Calculated properties

Compound & Case & Functional & Shortest bond length from V to Cl [Å] & Longest bond length from V to Cl [Å] & Bond length from V to water [Å] \\
\hline
[VCl$_{5}$(H$_{2}$O)]- (solvent: water) & six-coordinate octahedral, total spin 1/2 & B3LYP-D4/C-PCM with no outer waters & 2.253 & 2.345 & 2.200 \\